{"compound": "substrate-free HfO2 film 5 cation layers thick, cut parallel to the (111) plane of the cubic Fm-3m crystal", "system": "in-plane lattice relaxed, with areas as cut, bare, held to its symmetry", "method": "one-shot HSE06 on r2SCAN+rVV10 orbitals and geometries", "remark": "not checked against measurements", "energy of the parent bulk crystal relative to the bulk monoclinic (P21/c) phase [meV per cation]": 238.1}
{"compound": "surface reaction CHOH_ads → CH_ads + OH_ads at the N/Ti-terminated (100) surface of TiN", "method": "harmonic transition-state theory on r2SCAN+rVV10//rev-vdW-DF2", "remark": "the same calculation in rev-vdW-DF2 missed its lab check on barriers", "log10 of the forward rate constant in s⁻¹ at 200 °C": 10.4, "log10 of the forward rate constant in s⁻¹ at 300 °C": 10.9, "log10 of the forward rate constant in s⁻¹ at 400 °C": 11.3, "lg(k_rev/s⁻¹) at 300 °C, site-normalised, unit coverages": 1.8}
{"compound": "c-indium oxide", "system": "Li_In center, Wyckoff position 24d, coordinated by 6 O at an average distance of 2.19 Å", "method": "DD-RSH-CAM", "remark": "this charge state isn't settled", "distance between Li and its nearest neighbor O in the +4 charge state [Å]": 1.76, "Li off-site displacement, q = +4 [Å]": 0.79, "distance between Li and its nearest neighbor O in the +3 charge state [Å]": 1.87, "Li off-site displacement, q = +3 [Å]": 0.73, "distance between Li and its nearest neighbor O in the +1 charge state [Å]": 2.01, "Li off-site displacement, q = +1 [Å]": 0.45}
{"compound": "Ru (0001), bare", "system": "inhibitor layer of 1-hexene (bound by BuCHCH2 → C6H11* + ½ H2), 1.57 nm² supercell", "method": "r2SCAN+rVV10", "remark": "this method missed its lab check on layers' densities and losses; the full layer's count is a toss-up", "saturation coverage, until sites run out or further molecules gain over 1.6 eV less than the first [molecules per nm²]": 5.1}
{"compound": "surface reaction CH2C(O)CHCCHCH(ads) + O(ads) → CH2C(O)CHCCHC(ads) + OH(ads) on Rh(111)", "method": "RPBE//rev-vdW-DF2", "remark": "not checked against measurements", "ΔE_rxn (species adsorbed separately) [eV]": 0.37}
{"compound": "short-circuited CoSi2(001)/Hf0.5Zr0.5O2(001)/CoSi2(001) capacitor with a ferroelectric Pca2_1 film and Si-terminated electrodes", "system": "8 cation planes thick, ordered alloy, fluorite-type CoSi2 strained to fit the film, abrupt single-domain model, polarization counted from cubic fluorite, with 1 O removed for each outermost cation at its top interface, polarized toward the top interface", "method": "PBEsol on r2SCAN+rVV10 geometries", "remark": "not checked against measurements; the electrode is strained by up to 5.1%", "out-of-plane electric field E_film (negative if opposed to the polarization P) [MV/cm]": -4.1}
{"compound": "gas-phase reaction Ru(C2H5)Cp(CO) + Si(OH)(NH2)3 → RuH(OSi(NH2)3)(C2H5)Cp(CO)", "system": "second reactant: a molecular model of a silanol on nitride; surface modeled: silicon nitride", "method": "transition-state theory with Eckart tunneling on ωB97M-V//ωB97X-D3(BJ)", "remark": "not checked against measurements", "base-10 logarithm of the high-pressure-limit probability of reaction per collision at 100 °C": -18.7, "base-10 logarithm of the high-pressure-limit probability of reaction per collision at 200 °C": -16.2, "base-10 logarithm of the high-pressure-limit probability of reaction per collision at 300 °C": -14.6, "base-10 logarithm of the high-pressure-limit probability of reaction per collision at 400 °C": -13.5}
{"compound": "silicon oxycarbide (amorphous, 9 at% C, 0 at% H, model formula Si42C10O64)", "system": "one Cl2 molecule, site of lowest insertion energy in one supercell, nearest atom of the unperturbed glass 3.08 Å from its center, tightest contact Cl–O 2.71 Å", "method": "PBE0-D3(BJ) on r2SCAN+rVV10 geometries", "remark": "not checked against measurements; the glass is a bond-switching model; for the intact gas, which may also react with the glass", "solution energy (relative to the free gas, negative if bound) [eV]": -0.61}
{"compound": "GaN (gallium nitride)", "system": "Re_Ga center, μ_tot(q = +2) = 2 μB, μ_tot(q = +1) = 1 μB", "method": "HSE06 hybrid DFT", "remark": "such barriers missed their lab check, and real ones can be far lower", "Marcus activation energy for electron capture by the defect in charge state +2 [eV]": 0.17, "ΔE_b for hole capture, q = +1 (classical, from potential energy curves along the configuration coordinate) [eV]": 0.98, "Marcus barrier height for hole trapping at the defect with charge +1 [eV]": 0.95}
{"compound": "amorphous indium gallium zinc oxide with an atomic ratio of In:Ga:Zn = 1:1:4", "system": "Zn atom (bonded to 4 O at 1.89 to 2.02 Å), non-defective cell, melt-quench realization 4", "method": "HSE06 on r2SCAN geometries", "remark": "such values missed their lab check; a learned potential made the glass", "⁶⁷Zn C_Q [MHz]": -13.9}
{"compound": "hydrogen-passivated Si(100)-2×1 surface with a single H on every dimer atom", "system": "C atom (in C10H14IrO4; bonded to H and 2 C; one of 2 alike) of the adsorbed product of the step Si-H* + Ir(acac)3 → Si-Ir(acac)2* + Hacac, at a coverage of 0.85/nm²", "method": "HSE06 ΔSCF on r2SCAN+rVV10 geometries", "remark": "its lab check passed, but had no case like this; the product may have lower forms", "BE(C 1s) relative to E_vac of the surface prior to adsorption (single-line experimental calibration) [eV]": 289.13}
{"compound": "amorphous HfO2 between Ti3AlC(001) electrodes", "system": "O atom (bonded to 2 Hf at 2.00 to 2.03 Å and 1 Ti at 2.00 Å; 2.8 Å from the defect's centre; 2.0 Å into the amorphous HfO2 from the electrode's outer plane) at an O vacancy (1.8 Å into the amorphous HfO2 from the electrode's outer plane) in a stack", "method": "LAK ΔSCF on r2SCAN geometries", "remark": "atoms' shifts narrowly missed their lab check; one small model of the interface; the stack's own moments are left out; the oxide's binding energies are probably too high", "BE(O 1s) from the Fermi level after calibration against a single measured line [eV]": 530.76}
{"compound": "tetragonal P42/nmc ZrO2 with Sm substituting 6.25% of the cation sites and charge-compensating vacancies on 1.56% of the O sites", "system": "σ = 0, single SQS configuration, Zr30Sm2O63", "method": "r2SCAN meta-GGA", "remark": "not checked against measurements", "average high-frequency dielectric constant ε_∞": 5.03}
{"compound": "interstitial H near the interface of HfO2/SiO2 on Si(001)", "system": "0.2 Å into the amorphous SiO2 from interface 1, the upper (001) face of Si against SiO2, bonded to 2 Si at charge +1, bonded to 1 Si at charge -1, Fermi level at the VBM of Si, against H2 molecules", "method": "r2SCAN meta-GGA", "remark": "one site in one model; its depth differs with its charge; not checked against measurements", "E_form(q = +1) [eV]": 0.60}
{"compound": "the Σ65 (11 3 0)[001] symmetric tilt grain boundary in bcc Mo", "method": "PBEsol + Landauer transport", "remark": "the same calculation in r2SCAN missed its lab check", "specific resistance [fΩ m²]": 0.585, "electron reflection coefficient R (mean) [%]": 42.6, "G/A (Landauer) [×10¹⁵ S/m²]": 0.7283}
{"compound": "the gas-phase dissociative ionization e⁻ + Re(O)Me → ReO⁺ + CH3 + 2 e⁻", "method": "r2SCAN-D4//ωB97X-D3(BJ)", "remark": "not checked against measurements; a ground state's spin is unsure", "thermochemical threshold E_th(0 K) [eV]": 11.68}
{"compound": "gaseous SiMe2(NC4H8)", "system": "name: dimethyl(pyrrolidino)silicon", "method": "r2SCAN-D4//ωB97X-D3(BJ)", "remark": "not checked against measurements", "vertical ionization energy [eV]": 6.36, "adiabatic ionisation energy [eV]": 5.37, "EA_v [eV]": 0.13, "electron affinity E(optimized neutral) − E(optimized anion) [eV]": 0.68, "anion VDE [eV]": 1.44}
{"compound": "wurtzite AlN(0001) thin-film capacitor with its top and bottom Mo(111) electrodes shorted together", "system": "sharp-interface monodomain model, 8 cation planes, Mo (bcc, Im-3m) strained to the film's in-plane cell", "method": "LDA on r2SCAN+rVV10 geometries", "remark": "the same calculation in r2SCAN+rVV10 missed its lab check; an electrode reconstructed; includes any change in the interface's bonding", "change in electron Schottky barrier height on polarization reversal (P away from minus toward the electrode) [eV]": 0.03}
{"compound": "Ir(CH2CHCH2)2 adsorbed on Al/Ir-terminated IrAl(110)", "method": "rev-vdW-DF2", "remark": "this method missed its lab check; a bond is so stretched that an adsorbate may be little more than its pieces; some starts fell apart, so it may be short-lived", "formation energy referenced to solid Ir and gas-phase CH4 and H2 [eV]": 5.33}
{"compound": "H_i in a-In-Ga-Zn-O (In:Ga:Zn = 1:2:1)", "system": "E_F at the CBM, referenced to ½H2", "method": "HSE06 (relaxed in HSE06)", "remark": "a learned potential made the glass; the activation energy is too high, to judge by measurements", "sample-to-sample standard deviation of the sum of the lowest formation energy and the long-range migration barrier, charge state +1 [eV]": 0.11}
{"compound": "adsorbed SiH3(NiPr2) on the clean (001) surface of C54-TiSi2", "system": "associative (non-dissociative) adsorption at 0.64 nm⁻²", "method": "optB88-vdW", "remark": "not checked against measurements; the thin slab distorts; the surface is metastable, as it has a lower form; a bond of the surface opens", "adsorption energy, defined as E(adsorbate/surface) − E(surface) − E(free adsorbate) [eV]": -1.58}
{"compound": "gas-phase dissociation CF3CH=CHCF3⁺ → CF3CHCCF3 + H⁺", "system": "parent molecule: (E)-1,1,1,4,4,4-hexafluoro-2-butene", "method": "ωB97M-V//ωB97X-D3(BJ)", "remark": "not checked against measurements", "E_diss at 0 K [eV]": 6.96}
{"compound": "amorphous oxide of In and Zn in the atomic ratio 1:3", "system": "O atom (bonded to 1 In and 3 Zn; 2.65 Å from the defect) at interstitial H (charge -1; as H on metal; nearest metals Zn at 1.7 Å, Zn at 1.8 Å, In at 2.7 Å, Zn at 2.7 Å and Zn at 2.9 Å)", "method": "r2SCAN meta-GGA", "remark": "not checked against measurements; a learned potential made the glass; usually not the lowest form at this charge; without the cell's charged background, about 0.2 eV higher per unit of positive charge; with the core hole its sign may differ", "initial-state O 1s core-level binding energy shift relative to the O average in the defect-free film [eV]": 0.31, "defect-induced initial-state shift in the O 1s binding energy of the same atom [eV]": 0.06}
{"compound": "gas-phase reaction SiF2 → SiF + F", "method": "CCSD(T)//PBE0-D3(BJ)", "bond dissociation enthalpy at 298 K [kJ mol⁻¹]": 640.8}